hexagonal RbScCl3 (No. 194)
functional: DFT-r2SCAN
largest atomic magnetic moment: 0.12 μB
magnetic polarization J: 0.02 T
abs(P(EF)): 57 %

rhombohedral Y2Co15Ni2 (No. 166)
functional: DFT-r2SCAN
largest atomic magnetic moment: 1.91 μB
magnetic polarization J: 1.29 T
abs(P(EF)): 65 %

cubic FeCo2Zn (No. 225)
functional: DFT-PBE
largest atomic magnetic moment: 2.66 μB
magnetic polarization J: 1.24 T
abs(P(EF)): 52 %
energy by which FM order is favored over the best competing order: 110 meV per magnetic atom

TlFeCl4 (I41/a)
functional: r²SCAN+U+rVV10
largest atomic magnetic moment: 3.91 μB
magnetic polarization J: 0.00 T
energy by which FM order is favored over the best competing order: -5 meV per magnetic atom

rhombohedral AuCrO2 (No. 166)
functional: DFT-r2SCAN
largest atomic magnetic moment: 2.45 μB
magnetic polarization J: 0.00 T
energy by which FM order is favored over the best competing order: -6 meV per magnetic atom

VSbO4 (P1)
functional: r²SCAN+rVV10
largest atomic magnetic moment: 1.50 μB
magnetic polarization J: 0.00 T
energy by which FM order is favored over the best competing order: -9 meV per magnetic atom

tetragonal LaCo4Ni5Zn4 (No. 140)
functional: DFT-r2SCAN
remark: the magnetic order is undecided
largest atomic magnetic moment: 1.80 μB
magnetic polarization J: 0.47 T
abs(P(EF)): 47 %
energy by which FM order is favored over the best competing order: 2.1 meV per magnetic atom

tetragonal UIr2Si2 (No. 129)
functional: DFT-r2SCAN
largest atomic magnetic moment: 2.17 μB
magnetic polarization J: 0.00 T
abs(P(EF)): 0.0 %
energy by which FM order is favored over the best competing order: -41 meV per magnetic atom
experiment: ordered moment = 0.1 μB (CaBe2Ge2 type, for U, neutron diffraction)

monoclinic Li2NiSnO4 (No. 10)
functional: r²SCAN+U
largest atomic magnetic moment: 1.69 μB
magnetic polarization J: 0.00 T
energy by which FM order is favored over the best competing order: -3 meV per magnetic atom

Ra2BiCoO6 (C2/m)
functional: r²SCAN+U
largest atomic magnetic moment: 2.83 μB
magnetic polarization J: 0.00 T
energy by which FM order is favored over the best competing order: -70 meV per magnetic atom

tetragonal Gd2S3 (gadolinium sesquisulfide) (No. 115)
functional: DFT-PBE
largest atomic magnetic moment: 6.91 μB
magnetic polarization J: 0.00 T
energy by which FM order is favored over the best competing order: -1.4 meV per magnetic atom

trigonal NaU2Cl6 (No. 147)
functional: DFT-r2SCAN
remark: the magnetic order is undecided
largest atomic magnetic moment: 3.12 μB
magnetic polarization J: 0.37 T
abs(P(EF)): 100 %
energy by which FM order is favored over the best competing order: 3 meV per magnetic atom

orthorhombic USc2Zr2Pt5 (No. 63)
functional: DFT-r2SCAN
largest atomic magnetic moment: 2.04 μB
magnetic polarization J: 0.00 T
abs(P(EF)): 0.0 %
energy by which FM order is favored over the best competing order: -52 meV per magnetic atom

monoclinic Rb7Fe2F11 (No. 15)
functional: r²SCAN+U
largest atomic magnetic moment: 3.45 μB
magnetic polarization J: 0.00 T
energy by which FM order is favored over the best competing order: -54 meV per magnetic atom

rhombohedral Fe3Sb4O6F6 (No. 160)
functional: r²SCAN+U
largest atomic magnetic moment: 3.48 μB
magnetic polarization J: 0.00 T
energy by which FM order is favored over the best competing order: -29 meV per magnetic atom

orthorhombic Ba2La2Cu2HgSiO10 (No. 42)
functional: DFT-r2SCAN
largest atomic magnetic moment: 0.44 μB
magnetic polarization J: 0.00 T
energy by which FM order is favored over the best competing order: -51 meV per magnetic atom

hexagonal Ba2LaN2 (No. 194)
functional: r²SCAN+rVV10
remark: the magnetic order is undecided
largest atomic magnetic moment: 0.01 μB
magnetic polarization J: 0.02 T
abs(P(EF)): 11 %
energy by which FM order is favored over the best competing order: 3 meV per magnetic atom

tetragonal LaCo2Ge2 (No. 139)
functional: DFT-r2SCAN
largest atomic magnetic moment: 1.10 μB
magnetic polarization J: 0.00 T
abs(P(EF)): 0.0 %
energy by which FM order is favored over the best competing order: -24 meV per magnetic atom

rhombohedral Mn2CrTi2N5 (No. 160)
functional: r²SCAN+rVV10
largest atomic magnetic moment: 3.46 μB
energy by which FM order is favored over the best competing order: -384 meV per magnetic atom

KGdGeTe4 (P21)
functional: r²SCAN+rVV10
remark: the magnetic order is undecided
largest atomic magnetic moment: 7.05 μB
magnetic polarization J: 0.00 T
energy by which FM order is favored over the best competing order: 0.0 meV per magnetic atom

triclinic KV3O5 (No. 2)
functional: r²SCAN+U
largest atomic magnetic moment: 1.49 μB
magnetic polarization J: 0.00 T
energy by which FM order is favored over the best competing order: -34.8 meV per magnetic atom

tetragonal BaYCuCoO5 (No. 99)
functional: DFT-r2SCAN
largest atomic magnetic moment: 2.57 μB
magnetic polarization J: 0.00 T
energy by which FM order is favored over the best competing order: -179 meV per magnetic atom

trigonal CsFeMo2O8 (No. 164)
functional: DFT-r2SCAN
largest atomic magnetic moment: 3.95 μB
magnetic polarization J: 0.00 T
energy by which FM order is favored over the best competing order: -4 meV per magnetic atom

CdFeO3 (Cm)
functional: DFT-r2SCAN
largest atomic magnetic moment: 3.53 μB
magnetic polarization J: 0.00 T
energy by which FM order is favored over the best competing order: -6.4 meV per magnetic atom

monoclinic Na5Sc3Mo2O10 (No. 12)
functional: DFT-r2SCAN
largest atomic magnetic moment: 1.15 μB
magnetic polarization J: 0.00 T
energy by which FM order is favored over the best competing order: -169 meV per magnetic atom

monoclinic FeCl4 (iron tetrachloride) (No. 10)
functional: r²SCAN+rVV10
largest atomic magnetic moment: 3.25 μB
magnetic polarization J: 0.00 T
energy by which FM order is favored over the best competing order: -4 meV per magnetic atom

Fe2P2O7 (P-1)
functional: r²SCAN+U
largest atomic magnetic moment: 3.43 μB
magnetic polarization J: 0.00 T
energy by which FM order is favored over the best competing order: -3 meV per magnetic atom

NaCuFe2Se4 (I-4)
functional: r²SCAN+rVV10
largest atomic magnetic moment: 3.44 μB
magnetic polarization J: 0.00 T
energy by which FM order is favored over the best competing order: -430 meV per magnetic atom

tetragonal MnCo2 (No. 123)
functional: DFT-r2SCAN
largest atomic magnetic moment: 3.30 μB
magnetic polarization J: 2.29 T
abs(P(EF)): 11 %
energy by which FM order is favored over the best competing order: 156 meV per magnetic atom

rhombohedral Ti3Cr4As7 (No. 166)
functional: DFT-r2SCAN
remark: the magnetic order is undecided
largest atomic magnetic moment: 3.09 μB
magnetic polarization J: 0.00 T
abs(P(EF)): 0.0 %
energy by which FM order is favored over the best competing order: -1 meV per magnetic atom

tetragonal Na4CoO4 (No. 114)
functional: DFT-PBE
largest atomic magnetic moment: 2.82 μB
magnetic polarization J: 0.00 T
energy by which FM order is favored over the best competing order: -12 meV per magnetic atom

tetragonal Co2PtS3 (No. 131)
functional: r²SCAN+rVV10
largest atomic magnetic moment: 2.08 μB
magnetic polarization J: 0.00 T
energy by which FM order is favored over the best competing order: -169 meV per magnetic atom